amorphous Ge32As16Se52; r2SCAN+rVV10 (remark: a learned potential made the glass); density (d) 4.491 g/cc; Young's modulus (Y) 21.0 GPa; mean coordination number 2.80; average bond distance 2.423 Å; formation energy per atom (E_form) -0.127 eV/atom
amorphous SiCNH (atomic ratio Si:C:N:H = 20:28:15:37, mass density 2.577 g cm⁻³); r2SCAN+rVV10 (remark: a learned potential made the glass); Young's modulus (Y) 213 GPa; mean coordination number 3.72; average bond distance 1.732 Å; formation energy per atom (E_form) -0.239 eV/atom; pressure P 12 GPa
amorphous Si2C2N (mass density 2.852 g cm⁻³); r2SCAN+rVV10 (remark: a learned potential made the glass); Young's modulus (Y) 270 GPa; mean coordination number 3.61; average bond distance 1.799 Å; formation energy per atom (E_form) -0.104 eV/atom; pressure P -2.7 GPa
amorphous BCNH (atomic ratio B:C:N:H = 18:14:18:50, mass density 2.080 g cm⁻³); r²SCAN (remark: a learned potential made the glass); dielectric constant κ (static) 5.39
amorphous Si70Al30 oxynitride with 70% N; r²SCAN (remark: a learned potential made the glass); dielectric constant κ (static) 7.86
amorphous Se0.82Te0.13P0.05; r2SCAN with HSE06's shift (remark: a learned potential made the glass); index of refraction at 1550 nm 2.975
amorphous Si0.87B0.13Ox; r²SCAN (remark: a learned potential made the glass); dielectric constant κ (static) 3.68
amorphous B0.4Si0.26Al0.2Mg0.14O1.56; r²SCAN (remark: a learned potential made the glass); dielectric constant κ (static) 5.43